Calculated properties

PBEsol predicts that the band of the Si-O stretch of OH bonded to Si (the lower in wavenumber of 2 such; one mode per cell) at the reacting site after the step O-H* + Hf(MeCp)2Me(OMe) → O-Hf(MeCp)2(OMe)* + CH4 on α-cristobalite SiO<sub>2</sub>(101) slab bearing 4.9 single silanols (≡Si-OH) per square nanometer of surface (in-plane cell area of 1.6 nm²) (remark: another conformer than in r2SCAN+rVV10; the product may have lower forms) has a mean length of the bonds involved in the stretch of 1.632 Å. rev-vdW-DF2 predicts that the band of the antisymmetric C-H stretch of CH3 bonded to C (4 modes per cell) at the reacting site after the step O-AlMe(OiPr)* + H2O → O-Al(OH)(OiPr)* + CH4 (earlier: AlMe2(OiPr) monomer binds at O-H and loses Me as CH4) on a-InGaZnO<sub>4</sub> (6.9 OH/nm²) (in-plane cell area of 1.2 nm²) (remark: one small patch, and a learned potential made the glass; the product may have lower forms) has a mean length of the bonds involved in the stretch of 1.103 Å. r2SCAN+rVV10 predicts that the band of the Si-Ge stretch of GeH3 bonded to Si (mixed with the motion of the slab's own bonds; one mode per cell) at the reacting site after the step Ge2H6(g) → GeH3* + GeH3* (at the two atoms of one dimer (bare Si and bare Ge)) on Si(001)-2×1 with adsorbed H on all spectator sites (in-plane cell area of 2.4 nm²) (remark: the product may have lower forms) has a mean length of the bonds involved in the stretch of 2.371 Å and an axial component of the bond's Cartesian interatomic force constant of 8.7 eV/Å². r2SCAN+rVV10 gives the band of the Ge-H stretch of GeH bonded to Ge and two Si (one mode per cell) at the reacting site after the step O-H* + SiMe3(NMe2) → O-SiMe3* + HNMe2 on Si<sub>0.5</sub>Ge<sub>0.5</sub>(100) with OH at each dimer's Si site and H at its Ge site, arranged on alternate sides of the dimer row (in-plane cell area of 1.2 nm²) (remark: one random arrangement of the alloy; the product may have lower forms) a mean length of the bonds involved in the stretch of 1.542 Å and an axial component of the bond's Cartesian interatomic force constant of 14.8 eV/Å². rev-vdW-DF2 predicts that the band of the antisymmetric C-H stretch of CH3 bonded to Al (2 modes per cell) at the reacting site after the step AlMe2(OiPr) → AlMe(OiPr)* + Me* on clean Ru(0001) surface (in-plane cell area of 1.0 nm²) (remark: the product may have lower forms) has a mean length of the bonds involved in the stretch of 1.103 Å. PBEsol predicts that the band of the O-H stretch of OH bonded to three Y (one mode per cell) at the reacting site before the step O-H* + SiMe3(NMe2) → O-SiMe3* + HNMe2 on hydroxyl-bearing (111) face of Y<sub>2</sub>O<sub>3</sub> (bixbyite structure) with 3.1 OH per nm² in bridging sites (in-plane cell area of 1.9 nm²) has a mean length of the bonds involved in the stretch of 0.971 Å. rev-vdW-DF2 gives the band of the C-C stretch of CH bonded to two C and Ru (the higher in wavenumber of 2 such; 2 modes per cell) at the reacting site after the step RuCp2 → Ru(C5H5)* + C5H5* on clean Rh(111) surface (in-plane cell area of 1.0 nm²) (remark: the product may have lower forms) a mean length of the bonds involved in the stretch of 1.432 Å. PBEsol predicts that the band of the O-H stretch of weakly hydrogen-bonded OH bonded to Hf and three Mg (the lower in wavenumber of 2 such; one mode per cell) at the reacting site after the step O-H* + Hf(NMe2)4 → O-Hf(NMe2)3* + HNMe2 on hydroxylated MgO(111), with 13.1 bridging OH per nm² (in-plane cell area of 0.9 nm²) (remark: the product may have lower forms) has a mean length of the bonds involved in the stretch of 0.978 Å.